monoclinic MoTa₂O₇ (C2/c)
functional: r2SCAN+U
formation enthalpy: -2.8 eV per atom

hexagonal V₂In₂Te₅ (P6₃/mmc)
functional: r2SCAN+rVV10
formation enthalpy: -0.5 eV per atom

AlWO4 (P-1)
functional: r2SCAN+U
formation enthalpy: -2.6 eV per atom

Sc2Te3 (Fddd)
functional: r2SCAN+rVV10
formation enthalpy: -1.4 eV per atom

tetragonal SnAlFe₂ (P4/mmm)
functional: r²SCAN
formation enthalpy: 0.1 eV per atom

Mn5Fe2S8 (Aea2)
functional: r²SCAN
formation enthalpy: -0.9 eV per atom

trigonal WSb₂Se₅ (P3)
functional: r2SCAN+rVV10
formation enthalpy: -0.4 eV per atom

monoclinic Ni₂Bi₂O₅ (C2/m)
functional: r2SCAN+U+rVV10
formation enthalpy: -1.2 eV per atom

W2CuSn (R-3m)
functional: r²SCAN
formation enthalpy: 0.1 eV per atom

tetragonal V₄ScTm₃Ge₄ (P4mm)
functional: r²SCAN
formation enthalpy: -0.7 eV per atom

hexagonal In₂GeTe₄ (P6₃/mmc)
functional: r2SCAN+rVV10
formation enthalpy: -0.2 eV per atom

MgGeP2 (I-42d)
functional: r²SCAN
formation enthalpy: -0.4 eV per atom

monoclinic VNb₂O₄ (C2/m)
functional: r2SCAN+U
formation enthalpy: -2.5 eV per atom

Li4O (P21/m)
functional: r²SCAN
formation enthalpy: -1.2 eV per atom

monoclinic PdCoMgO₃ (P2₁/m)
functional: r2SCAN+U
formation enthalpy: -1.6 eV per atom

tetragonal InCuO (P4/nmm)
functional: r²SCAN
formation enthalpy: -0.8 eV per atom